Calculated properties

ScNbNi2Pb2 (space group R3m)
functional: AMSET without the carriers' screening of phonons (r2SCAN's bands fitted to HSE06's, with spin-orbit coupling)
relative contribution of polar optical phonons to hole scattering in the pure crystal at 600 K: 87 %
AMSET peak σS² along the most favorable axis divided by σS² along the least favorable axis at equal p-type doping and 600 K: 2.4
p-type PF_max (AMSET, best axis, 600 K): 65.2 μW/(cm K²)
electrical conductivity σ computed with AMSET for 10¹⁹ cm⁻³ hole doping at 600 K: 58 S/cm
hole mobility at p = 10¹⁹ cm⁻³ and 600 K (AMSET): 33 cm² V⁻¹ s⁻¹

CaHf(BO3)2(10-14) surface (space group R-3)
functional: r2SCAN
E_surf: 0.98 J/m2

YAg (space group Pm-3m)
functional: r2SCAN
magnetization M: 0.00 Bohr magnetons per atom

ordered ZnSnSb0.5P1.5 (space group C2)
functional: r2SCAN with independent particles and G0W0's gap, where absorption reaches 1 per μm
photon energy at which the absorption coefficient reaches 1 μm⁻¹: 1.16 eV

Sc2Zn3 (space group I4/mmm)
functional: r2SCAN
formation energy from the elements: -0.30 eV per atom

Ca3MgTe4 (space group Cmmm)
functional: r2SCAN
shear modulus: 27 GPa
Young's modulus: 66 GPa

Sr2Zn2GaSi (space group Fmmm)
functional: r2SCAN+rVV10
crystal density: 4.59 g/cm3
decomposition energy (negative if stable): 52 meV atom⁻¹
energy of cohesion: 2.94 eV per atom
Fermi-level density of states: 0.61 per eV per atom

ordered Sr0.5Ca0.5O2 (space group P4/mmm)
functional: DD-RSH-CAM with spin-orbit coupling
calculated DD-RSH-CAM direct–fundamental gap difference Eg,dir − Eg: 0.00 eV

Co7Ni2 (space group Cmcm)
functional: r2SCAN
largest atomic magnetic moment: 1.92 Bohr magnetons
saturation magnetization: 1.68 T
absolute spin polarisation at the Fermi level: 66 %
ferromagnetic stabilization energy relative to the lowest competing magnetic order: 128 meV per magnetic atom

NdCu3S3 (space group R-3)
functional: r2SCAN, on the structure from HSE06, of the electrons alone, at long wavelengths
refractive index n (r2SCAN): 3.020
r2SCAN birefringence: 0.224

ordered ZnSnSb1.5As0.5 (space group C2)
functional: r2SCAN+rVV10
atomic volume: 29.4 Å^3/atom

sodium manganese trichloride (NaMnCl3) (space group R-3)
functional: r2SCAN+U
crystal density: 2.61 g/cm3
decomposition energy (negative if stable): 5 meV atom⁻¹
experiment: density = 2.62 g/cm³ (ilmenite type, 293 K, immersion in toluene)

Mg2Ga5 (space group I4/mmm)
functional: r2SCAN
shear modulus: 36 GPa
Young's modulus: 91 GPa

Si2Se (space group Cmcm)
functional: B3LYP
total (electronic + ionic) dielectric constant: 5.3

monocalcium aluminate (CaAl2O4) (space group P2_1), wavelength: 193, thickness: 2000, diameter: 80, bias: 5, gap: HSE06, bands: semilocal
functional: AMSET (on r2SCAN's bands)
electron drift mobility in the photodiode: 32.6 cm² V⁻¹ s⁻¹
photodiode hole mobility μh: 0.8 cm² V⁻¹ s⁻¹

Ca5Zn3 (space group I4/mcm)
functional: r2SCAN
largest atomic magnetic moment: 0.19 Bohr magnetons
saturation magnetization: 0.02 T
absolute spin polarisation at the Fermi level: 5 %
ferromagnetic stabilization energy relative to the lowest competing magnetic order: 10 meV per magnetic atom